Calculated properties

NbNi₂Zn (Pmmn)
functional: r2SCAN meta-GGA
bulk modulus K: 193 GPa

Rb₂Ga₂O(AsO₄)₂ (P1̄)
functional: r2SCAN meta-GGA
calculated bandgap: 4.01 eV

BiAuTe (C2/c)
functional: r2SCAN+rVV10
mass density: 10.35 g/cm^3
ΔE vs. competing phases: 30 meV per atom
cohesive energy per atom: 3.04 eV per atom

CuB₃SeS₃ (C2/m)
functional: r2SCAN meta-GGA
mass density: 3.74 g/cm^3
ΔE vs. competing phases: 99 meV per atom
cohesive energy per atom: 4.54 eV per atom

NdBiTeO₆ (P2₁2₁2₁)
functional: r2SCAN meta-GGA
bulk modulus K: 123 GPa

Y2NH2 (P-3m1)
functional: r2SCAN+D4
mass density: 5.12 g/cm^3
ΔE vs. competing phases: 14 meV per atom
DOS at the Fermi level: 0.31 per eV per atom

CaGeN2 (Pca21)
functional: r2SCAN meta-GGA
mass density: 4.33 g/cm^3
ΔE vs. competing phases: -141 meV per atom
cohesive energy per atom: 4.69 eV per atom

Ba₂Pb (P6₃/mmc)
functional: HSE06 hybrid DFT
calculated bandgap: 0.00 eV

BaPb2Co3Ge3O12 (P63)
functional: r2SCAN+U
E_f: -1.78 eV per atom

AlBr (Cmcm)
functional: a fit to the RPA's screening (on r2SCAN's bands)
inverse screening length: 1.08 Å⁻¹

MnPo (P6₃/mmc)
functional: r2SCAN meta-GGA
volume per atom: 26.9 Å³/atom

Sb₂SiO₅ (Cmc2₁)
functional: r2SCAN meta-GGA
mass density: 5.35 g/cm^3
ΔE vs. competing phases: 60 meV per atom
cohesive energy per atom: 4.95 eV per atom

AlSiPN₄ (P2₁/m)
functional: r2SCAN meta-GGA
volume per atom: 10.6 Å³/atom

ordered Ge₀.₂Si₀.₈C (Imm2)
functional: r2SCAN meta-GGA
E_f: -0.16 eV per atom

Ba₃WC₃ (P6₃)
functional: HSE06 hybrid DFT
calculated smallest direct gap: 0.57 eV

Zn₂Mn₂GeO₈ (C2/m)
functional: r2SCAN meta-GGA
modulus of rigidity: 60 GPa
Young's modulus E: 160 GPa